DFT results

Calculations on glassy MgO-doped SnO₂ (20 mol% MgO) with r2SCAN (remark: a learned potential made the glass) yield a static dielectric constant of 13.9.

Calculations on glassy Se₉₂As₈ with r2SCAN (remark: a learned potential made the glass) yield a static dielectric constant of 9.15.

With r2SCAN, we obtain for glassy TiO₂-HfO₂ (35 mol% HfO₂, balance TiO₂) (remark: a learned potential made the glass) a static dielectric constant of 24.9.

With r2SCAN, we obtain for glassy Se₇₁S₂₁Sn₈ (remark: a learned potential made the glass) a static dielectric constant of 8.99.

With r2SCAN, we obtain for amorphous Si36Al35Y29 oxide (remark: a learned potential made the glass) a static dielectric constant of 9.30.

Calculations on glassy TiO₂-Al₂O₃-ZrO₂-GeO₂ (17.4 mol% ZrO₂, 10.9 mol% GeO₂ and 8.7 mol% Al₂O₃, balance TiO₂) with r2SCAN (remark: a learned potential made the glass) yield a static dielectric constant of 23.4.

With r2SCAN, we obtain for glassy ZrO₂-SiO₂-Al₂O₃ (21.8 mol% SiO₂ and 3.6 mol% Al₂O₃, balance ZrO₂) (remark: a learned potential made the glass) a static dielectric constant of 17.3.

Calculations on amorphous Si53Al47 oxide with r2SCAN (remark: a learned potential made the glass) yield a static dielectric constant of 5.47.

Calculations on glassy SnO₂-Ga₂O₃-ZnO (19.8 mol% Ga₂O₃ and 12 mol% ZnO, balance SnO₂) with r2SCAN (remark: a learned potential made the glass) yield a static dielectric constant of 14.0.

With r2SCAN, we obtain for amorphous Ta70Si30 oxide (remark: a learned potential made the glass) a static dielectric constant of 13.2.

With r2SCAN, we obtain for glassy HfO₂-Al₂O₃-La₂O₃-ZrO₂ (25 mol% ZrO₂, 12.5 mol% Al₂O₃ and 12.5 mol% La₂O₃, balance HfO₂) (remark: a learned potential made the glass) a static dielectric constant of 19.6.

With r2SCAN, we obtain for glassy Al₀.₈B₀.₂O₁.₀₂N₀.₃₂ (remark: a learned potential made the glass) a static dielectric constant of 7.86.

Calculations on glassy Al₀.₈₇Ba₀.₁₃O₀.₇₅N₀.₄₆ with r2SCAN (remark: a learned potential made the glass) yield a static dielectric constant of 10.5.

With r2SCAN, we obtain for amorphous B59Si41 oxide (remark: a learned potential made the glass) a static dielectric constant of 3.61.

Calculations on glassy SnO₂-Ga₂O₃-ZnO (19 mol% Ga₂O₃ and 6 mol% ZnO, balance SnO₂) with r2SCAN (remark: a learned potential made the glass) yield a static dielectric constant of 14.0.

Calculations on amorphous B56Si44 oxide with r2SCAN (remark: a learned potential made the glass) yield a static dielectric constant of 3.64.